Calculated properties

Calculations on HfFePd6 in No. 123 ((001)-plane biaxial strain: -0.8%) with r²SCAN+rVV10 yield a volume of 14.8 Å³/atom. With PET-MAD-S 1.6 (machine-learned potential), we obtain for ZnSnSe in No. 156 a volume of 22.4 Å³/atom. Calculations on monoclinic Ba2BiTaO6 (+1.5% [001] uniaxial strain) with PET-MAD-S 1.6 (machine-learned potential) yield a volume of 15.8 Å³/atom. With DFT (PBEsol), we obtain for Pd3Au2In2 in No. 12 a volume of 16.7 Å³/atom. With DFT (PBEsol), we obtain for ZnInF6 in R-3 (+1.2% uniaxial strain along [0001]) a volume of 13.5 Å³/atom. With DFT (PBEsol), we obtain for Sr3MnFeO7 in No. 63 (remark: not the ground state) a volume of 12.0 Å³/atom. Calculations on Ti3ZrBi2P2 in No. 156 (27% unlike-species pairs, P3m1 ordering) with DFT (r2SCAN) yield a volume of 19.6 Å³/atom. With DFT (r2SCAN), we obtain for BaTa4S6 in No. 123 a volume of 19.9 Å³/atom. With PET-MAD-S 1.6 (machine-learned potential), we obtain for La4WAs2Te in P2/m a volume of 30.3 Å³/atom. Calculations on MnRu2Ga in R-3m (+1.5% biaxial strain in the (10-10) plane) with DFT (r2SCAN) yield a volume of 13.5 Å³/atom. With GFN1-xTB (tight binding), we obtain for TiSnPt2S8 in C2/m a volume of 19.0 Å³/atom. Calculations on AgI3 in No. 166 (at 3 GPa) with PET-OMAD-S+D3(BJ) (machine-learned potential) yield a volume of 31.6 Å³/atom. With DFT (LDA), we obtain for HgMg2S2Te in No. 156 (-0.5% [0001] uniaxial strain) a volume of 26.1 Å³/atom. Calculations on V2MoO6 in P-31m with MACE-MPA-0 (machine-learned potential) yield a volume of 10.9 Å³/atom. With DFT (PBEsol), we obtain for In6PAs5 in No. 21 ((100)-plane biaxial strain: +2%) a volume of 28.0 Å³/atom. Calculations on MnCo3Al2Ga2 in No. 123 (25% unlike-species pairs, P4/mmm ordering) with MACE-MPA-0 (machine-learned potential) yield a volume of 12.2 Å³/atom.